compound	space group	system	method	remark	result
amorphous mixed oxide of indium, gallium and zinc in the atomic proportions 2:1:3	-	Zn atom (bonded to 4 O; 2.10 Å from the defect) at an O vacancy (charge +2; the missing O was bonded to 2 In and 2 Zn; nearest metals Zn at 2.1 Å, In at 2.3 Å, In at 2.3 Å, Zn at 2.4 Å and Zn at 3.5 Å)	HSE06 on r2SCAN geometries	such values missed their lab check; a learned potential made the glass	zinc-67 quadrupolar coupling C_Q 26.8 MHz
MoC	P-6m2	Pt migration by the vacancy mechanism, on Mo's site, paired with a vacancy of Mo	RPBE on r2SCAN geometries	not checked against measurements	impurity–vacancy binding energy (positive if attractive) 0.77 eV
uncovered (111) face of nickel	-	surface Ni atom (bonded to H and 9 Ni; level with the adsorbate-free surface's top heavy atom; one of 2 alike) beside the adsorbed product of the step SiH4 → SiH3* + H*, adsorbed at an areal density of 1.20/nm²	PBEsol ΔSCF on r2SCAN+rVV10 geometries	its lab check passed, but had no case like this; its calibration, in a metal, may not carry over; the product may have lower forms; about the mean of a spin-split line	BE(Ni 2p3/2) relative to the Fermi edge with single-line experimental calibration 851.88 eV
amorphous mixed oxide of indium, gallium and zinc in the atomic proportions 1:3:2	-	Ga atom (bonded to 4 O; 3.53 Å from the defect) at an O vacancy with one H 2.2 Å away (charge -1; as H on metal; the missing O was bonded to 3 Ga; the metals nearest to the vacant site are Ga at 1.6 Å, Ga at 1.6 Å, Ga at 2.5 Å, Ga at 3.2 Å and Ga at 3.3 Å)	r2SCAN	not checked against measurements; a learned potential made the glass; metals trap two of the electrons, and in HSE06 such forms are almost never as stable as charge +1; without the cell's charged background, about 0.2 eV higher per unit of positive charge; with the core hole its sign may differ	initial-state Ga 1s core-level shift (CLS) from the mean Ga binding energy in the defect-free film -0.12 eV; initial-state gallium 1s core-electron binding energy minus that of the same atom without the defect -0.17 eV
elementary step Al(CH3)2* + RuF5* → Al(CH3)2F* + RuF4* on Al/Ru-terminated RuAl(110)	-	-	r2SCAN+rVV10//rev-vdW-DF2	the same calculation in rev-vdW-DF2 missed its lab check; the slab's lower magnetic state isn't used	ETS − EIS, with the reactants adsorbed separately as the initial state 0.11 eV
splitting of surface-bound Si3H8 into adsorbed SiH3SiHSiH3 and one hydrogen adatom on the silicon-terminated (112) face of tetragonal MoSi2 precovered with 5.6 iodine atoms per square nanometer	-	1.24 nm² of surface per periodic cell	harmonic transition-state theory on r2SCAN+rVV10//rev-vdW-DF2	the same calculation in rev-vdW-DF2 missed its lab check on clean surfaces' barriers; the barrier may be far too high, as the path may not begin at the reactant's lowest pose; the surface itself rearranges; the layer rearranges into a higher form than its reference, and a lower one may exist; the search may have missed a lower arrangement of the layer	log10 of the reactive sticking coefficient at 300 °C, neglecting site blocking by the layer -12.0
HF(ad) → F(ad) + H(ad) on the Si-terminated tetragonal WSi2(112) slab pre-dosed with 16.9 F per nm²	-	1.24 nm² of surface per periodic cell	optB88-vdW//rev-vdW-DF2	the same calculation in rev-vdW-DF2 missed its lab check on clean surfaces' barriers; the surface itself rearranges; the layer has a lower arrangement that the search missed; may include a further rebuilding of the surface	activation energy from the adsorbed reactant 1.00 eV
unpassivated (0001) face of hexagonal La2O3	-	ordered monolayer of the alcohol C4H10O (R-OH → RO* + H*, R = butyl, H* on a surface anion), molecular coverage 3.74 nm⁻², 2 per periodic cell	r2SCAN+rVV10 on rev-vdW-DF2 geometries	not checked against measurements; includes a rearrangement of the surface	average reaction energy per adsorbate (uncoated surface and gas as reference, negative = favourable) -1.63 eV
a shorted capacitor of tetragonal (P4mm) PbZr0.5Ti0.5O3 (001) between O-ended RuO2(101) electrodes	-	11 cation planes thick, ending in (Zr,Ti)O2, ordered alloy, rutile RuO2 strained to fit the film, abrupt single-domain model, at the interface that the polarization points toward	r2SCAN+rVV10	not checked against measurements; the electrode is strained by up to 5.5%; an electrode reconstructed; the film reconstructed here	N_contacts/A for O(film)–Ru(electrode) 6.3 per nm²; shortest O(film)–Ru(electrode) distance 2.14 Å; mean contact distance between the film's oxygen and the electrode's ruthenium atoms 2.24 Å; N_contacts/A for Ti(film)–Ru(electrode) 8.4 per nm²; shortest Ti(film)–Ru(electrode) distance 2.79 Å; mean contact distance between the film's titanium and the electrode's ruthenium atoms 3.26 Å
β-gallium oxide	-	Ca_Ga–V_Ga center, Ga sites: CN = 4 to O, d_avg = 1.84 Å, and CN = 6 to O, d_avg = 2.00 Å, M = 2 μB (q = 0), 1 μB (q = -1)	HSE06	the same atoms are lower as another defect	(0/-) thermodynamic transition level above the valence band edge 1.69 eV; (0/-) thermodynamic transition level below the conduction band edge 2.52 eV
m-zirconia	-	N_O–Ti_Zr center, charge +2, spin 1/2, on the O site with 3 Zr at a mean 2.09 Å, about C1 symmetry, nucleus: Zr with 7 O at 2.02 to 2.29 Å, 3.07 Å from the atom with the most spin	DD-PBE0 on HSE06 geometries	hardly checked against measurements for such a metal; the isotropic part lacks core polarization	axial hyperfine parameter b of ⁹¹Zr (defined by A∥ = a + 2b) -3.22 MHz
SiH2Cl adsorbed on CsCl-type RuSi(110), Ru/Si termination, O precoverage 12.3 nm⁻²	-	0.97 nm² of surface per periodic cell	optB88-vdW//rev-vdW-DF2	the same calculation in rev-vdW-DF2 missed its lab check on clean surfaces; the surface itself rearranges; the layer rearranges into a lower form than its reference; the search may have missed a lower arrangement of the layer; may include a further rebuilding of the surface	formation energy taking SiH4(g), HCl(g) and H2(g) as reference states -1.02 eV; ΔE_ads relative to the clean surface (positive = weaker adsorption) 1.11 eV
Au migration along the Σ5 (310)[001] symmetric tilt grain boundary in fcc Rh	-	-	r2SCAN	this method missed its lab check	energy difference between substitutional Au and the most stable state of Au there 0.00 eV; relative stability of the Au_Rh–V_Rh pair (energy above the most stable Au state there) 1.06 eV; relative stability of the Au interstitial/interstitialcy (energy above the lowest-energy Au state there) 1.04 eV
EtSH adsorbed on zinc-blende ZnS(110), with one H2S for each top Zn, a third of them split into SH and H	-	associative (non-dissociative) adsorption at 0.82 nm⁻²	RPBE-D3//r2SCAN+rVV10	not checked against measurements; at best metastable, as a reacted form is lower in r2SCAN+rVV10	E_ads (negative for stable adsorption) -0.37 eV
bare Cu(100)	-	O atom (bonded to 4 Cu of the surface) of reacted N2O (split into N2 (on Cu) and O (on Cu)), coverage 0.99 per nm²	r2SCAN+rVV10	other products may be lower	shortest adsorbate–surface O–Cu distance 1.96 Å; d_max(O–Cu) to the surface 1.97 Å; vertical distance above the highest heavy atom of the adsorbate-free surface 0.8 Å
gas-phase oxidative addition of PH3 to the cyclooctadiene complex Pt(CH3)2(cod), yielding PtH(CH3)2(PH2)(cod)	-	cod: 1,5-cyclooctadiene	ωB97X-D3(BJ)	a species has a lower, rearranged form; the path may end in a higher isomer of the product	net atomic charge of Pt in the product from Hirshfeld population analysis 0.44 e